DFT results

Compound	System	Theory	Remark	Clean-wall barrier for an equal wall area [eV]
Mn-for-Ti substitution complexed with V_O at a tetragonal PbTiO3 180° DW (wall plane (100))	with a and b clamped to SrTiO3, charge 0, defect at (0.5, 0.5, 0.5) and (0.5, 0.5, 0) of the non-polar parent's cell, one defect per 65 Å² of wall, wall moving held flat	r2SCAN+rVV10	not checked against measurements	0.317
a vacancy of O at the 180° domain wall on (100) in tetragonal BaTiO3	with a and b clamped to SrTiO3, charge +2, defect at (0.5, 0.5, 0) of the non-polar parent's cell, one defect per 65 Å² of wall, wall moving held flat	HSE06 on r2SCAN+rVV10 geometries	not checked against measurements; may not be converged with the cell's length	0.413
N_O at the 180° domain wall on (010) in polar orthorhombic Hf0.5Zr0.5O2 (space group Pca2_1)	with the tetragonal pattern reversed and the polar layers in register, which is locally Pbca, cations ordered in planes that alternate along c, charge -1, defect at (0.25, 0.25, 0.25) of the non-polar parent's cell, 4-fold O site, one defect per 53 Å² of wall, wall moving with oxygen crossing the cation plane	PBEsol on r2SCAN+rVV10 geometries	not checked against measurements	0.729
Fe-for-Ti substitution complexed with V_O at a tetragonal PbTiO3 180° DW (wall plane (100))	with a and b clamped to SrTiO3, charge +1, defect at (0.5, 0.5, 0.5) and (0.5, 0.5, 0) of the non-polar parent's cell, one defect per 65 Å² of wall, wall moving held flat	HSE06 on r2SCAN+rVV10 geometries	not checked against measurements; may not be converged with the cell's length	0.402